{"compound": "MnP-type PdSi", "method": "DFT-r2SCAN", "modulus of rigidity (G) [GPa]": 67, "Young's modulus of elasticity [GPa]": 176}
{"compound": "ThNiGe3", "space_group": "P2/m", "method": "DFT-r2SCAN", "mass per unit volume [g/cm³]": 8.92, "energy above the convex hull of competing phases [meV per atom]": 25, "cohesive energy of the solid [eV atom⁻¹]": 5.01, "N(EF) [per eV per atom]": 0.31}
{"compound": "half-Heusler BiCoZr", "method": "DFT-r2SCAN", "modulus of rigidity (G) [GPa]": 70, "Young's modulus of elasticity [GPa]": 178}
{"compound": "AlCo3Mn2", "space_group": "P-3m1", "method": "DFT-PBEsol", "intrinsic (phonon-limited) resistivity along the easy transport direction at 300 K [micro-ohm cm]": 45.83, "mean current spin polarization ⟨P⟩ (e-ph scattering only) [%]": 100, "magnitude of the average transport spin polarization (electron–phonon scattering only) [%]": 100, "largest phonon-limited transport spin polarisation along any direction [%]": 100}